Calculated properties

crystal  case  method  remark  H binding energy, positive when bound, referenced to 2 separate H_i 5.8 Å into a-InGaZn$_{4}$O$_{7}$, E$_{F}$ at mid-gap of a-InGaZn$_{4}$O$_{7}$ [eV]
O-deficient site (V_O) with 2 H added, close to the a-HfO$_{2}$/a-InGaZn$_{4}$O$_{7}$ interface  z = 2.7 Å into amorphous InGaZn$_{4}$O$_{7}$, with z = 0 at interface 1  HSE06 hybrid DFT  one site in one model; includes a wider rearrangement of the stack; a lower structure may be missing; the passivant doesn't stay bonded at the defect; binding against interstitial H probably comes from the glass's unlike sites, not an attraction; not checked against measurements  0.98